DFT results

La2NiZnO6 (R-3, #148), neutral antisite lanthanum on the nickel sublattice, 40-site supercell by DFT (PBE) -> total magnetization of the cell 1 μB, largest single-site spin moment (m_max) 0.092 μB
In5P4Sb (I-4m2), Mg substituting for In (site 3 of 3), 10% Mg by DFT (PBEsol) (remark: doubtful) -> total magnetization of the cell 0.335 μB, largest single-site spin moment (m_max) 0.064 μB
SnGe3Si2N8 (Pm, #6), neutral germanium vacancy defect (site 2 of 3), 28-site supercell by PW91 (remark: doubtful: the moment doesn't fit the electron count, so bands are partly filled on this k-mesh) -> total magnetization of the cell 3.501 μB, largest single-site spin moment (m_max) 0.728 μB
ZnSiN2 (zinc silicon nitride) (R3m, #160), neutral nitrogen vacancy defect (next to 1 Si), 28-site supercell by DFT (PBE) -> total magnetization of the cell 1 μB, largest single-site spin moment (m_max) 0.214 μB
HfSnS4 (P-3m1, #164), indium incorporated on the tin sublattice, 1 in every 4 substituted by PBE+D3(BJ) (remark: doubtful: the moment doesn't fit the electron count, so bands are partly filled on this k-mesh) -> total magnetization of the cell 0.562 μB, largest single-site spin moment (m_max) 0.070 μB
GeSi5N8 (I-4, #82), neutral silicon vacancy defect (site 1 of 2), 28-site supercell by PBE+D3 -> total magnetization of the cell 4 μB, largest single-site spin moment (m_max) 0.788 μB
GeSiO4 (P-42_1m, #113), neutral silicon vacancy defect, 24-site supercell by DFT (PBE) (remark: doubtful: the moment doesn't fit the electron count, so bands are partly filled on this k-mesh) -> total magnetization of the cell 3.664 μB, largest single-site spin moment (m_max) 0.546 μB
La2O3 (lanthana) (C2/m, #12), barium incorporated on the lanthanum sublattice, -4.5% equibiaxial strain parallel to (11-20), Ba doping level 16.7% by WC (remark: doubtful) -> total magnetization of the cell 0.000 μB, largest single-site spin moment (m_max) 0.000 μB
chalcopyrite MgSiAs2 (I-42d), neutral Mg-on-Si antisite, 32-atom cell by SCAN (remark: doubtful) -> total magnetization of the cell 1.907 μB
Ge3Si3N8 (R-3m), Al substituting for Si (6-fold site), 1 in 6 by DFT (PBEsol) (remark: doubtful: the moment doesn't fit the electron count, so bands are partly filled on this k-mesh) -> total magnetization of the cell 0.729 μB, largest single-site spin moment (m_max) 0.047 μB
Na4MnN2S (P4/mmm, #123), neutral sodium vacancy defect (10-fold site), 32-site supercell by DFT-LDA (remark: doubtful) -> total magnetization of the cell 0.000 μB
InGa2As3 (P3m1, #156), neutral antisite gallium on the arsenic sublattice (site 3 of 6), 36-site supercell by DFT (PBEsol) (remark: doubtful: the moment doesn't fit the electron count, so bands are partly filled on this k-mesh) -> total magnetization of the cell 0.895 μB, largest single-site spin moment (m_max) 0.104 μB
zinc-blende AlAs (F-43m), neutral Al-on-As antisite, 32-atom cell by PBE+D3(BJ) (remark: doubtful) -> total magnetization of the cell 1.94 μB
Sr2NCl (strontium nitride chloride) (R-3m, #166), indium incorporated on the strontium sublattice, 1 in every 14 substituted by DFT (PBE) -> total magnetization of the cell 1 μB, largest single-site spin moment (m_max) 0.209 μB
LaYO3 (lanthanum yttrium oxide) (P-3m1, #164), strontium incorporated on the lanthanum sublattice, 1 in every 6 substituted by DFT-LDA -> total magnetization of the cell 1 μB, largest single-site spin moment (m_max) 0.151 μB
YSc2Al3N6 (Cm, #8), neutral nitrogen vacancy defect (site 1 of 6), 24-site supercell by DFT (PBE) (remark: doubtful) -> total magnetization of the cell 0.317 μB, largest single-site spin moment (m_max) 0.036 μB
delafossite CuYO2 (R-3m), Cd substituting for Cu, 14.3% Cd by DFT (PBEsol) -> total magnetization of the cell 0.918 μB, largest single-site spin moment (m_max) 0.096 μB
hexagonal perovskite rubidium nickel chloride, neutral rubidium vacancy defect, 30-site supercell by DFT-LDA -> total magnetization of the cell 11 μB, largest single-site spin moment (m_max) 1.266 μB
LaYTa2O8 (P2, #3), neutral tantalum self-interstitial, 24-site supercell by DFT (PBEsol) -> total magnetization of the cell 1 μB, largest single-site spin moment (m_max) 0.359 μB
Zn2SSe (P3m1, #156), copper incorporated on the zinc sublattice (next to 3 S and 1 Se), 1-in-18 doping, with +3% equibiaxial strain parallel to (0001) by DFT (PBE) (remark: doubtful) -> total magnetization of the cell 0.262 μB, largest single-site spin moment (m_max) 0.114 μB
FeNbO4 (iron(III) niobate) (F222, #22), tin incorporated on the iron sublattice, 1 in every 8 substituted by r2SCAN meta-GGA (remark: doubtful: the moment doesn't fit the electron count, so bands are partly filled on this k-mesh) -> total magnetization of the cell 4.444 μB, largest single-site spin moment (m_max) 3.839 μB
S (sulfur) (P3_121, #152), substitutional bromine, 1-in-24 doping, with +1.5% equibiaxial strain parallel to (0001) by revPBE -> total magnetization of the cell 1 μB, largest single-site spin moment (m_max) 0.238 μB
Cd4SSe3 (P3m1, #156), bismuth incorporated on the selenium sublattice (site 2 of 3), 1 in every 12 substituted by mBJ (remark: doubtful: the moment doesn't fit the electron count, so bands are partly filled on this k-mesh) -> total magnetization of the cell 0.778 μB, largest single-site spin moment (m_max) 0.388 μB
SiGe (P-6m2, #187), indium incorporated on the silicon sublattice (next to 4 Ge), In doping level: 25% by DFT (PBE) (remark: doubtful) -> total magnetization of the cell 0.186 μB, largest single-site spin moment (m_max) 0.056 μB
NaV3O8 (P21/m), neutral O vacancy (site 1 of 8), 48-atom cell by r2SCAN meta-GGA -> total magnetization of the cell 2 μB, largest single-site spin moment (m_max) 0.294 μB
HfSnS2Se2 (P3m1, #156), fluorine incorporated on the sulfur sublattice (next to 3 Hf), 1 in every 8 substituted by r2SCAN+D3(BJ) (remark: doubtful) -> total magnetization of the cell 0.250 μB, largest single-site spin moment (m_max) 0.024 μB
ScAlO3 (scandium aluminate) (R3c, #161), neutral hydrogen interstitial, 70-site supercell by RPBE -> total magnetization of the cell 1 μB, largest single-site spin moment (m_max) 0.109 μB
CdSnMoO6 (P312, #149), neutral lithium interstitial, 27-site supercell by PW91 (remark: doubtful) -> total magnetization of the cell 0.333 μB, largest single-site spin moment (m_max) 0.090 μB
tetragonal zirconium dioxide, bismuth incorporated on the zirconium sublattice, 1 in every 8 substituted by DFT (PBEsol) -> total magnetization of the cell 1 μB, largest single-site spin moment (m_max) 0.128 μB
TiSiO4 (titanium orthosilicate) (C2, #5), niobium incorporated on the titanium sublattice, 1 in every 6 substituted by PBEsol+U -> total magnetization of the cell 1 μB, largest single-site spin moment (m_max) 0.466 μB
GaAlN2 (Cm, #8), neutral gallium vacancy defect (site 1 of 3), 24-site supercell by PBE+D3 -> total magnetization of the cell 3 μB, largest single-site spin moment (m_max) 0.530 μB
MgCd2Se3 (P2_1, #4), copper incorporated on the magnesium sublattice, 1 in every 4 substituted by DFT (PBEsol) (remark: doubtful) -> total magnetization of the cell 0.425 μB, largest single-site spin moment (m_max) 0.123 μB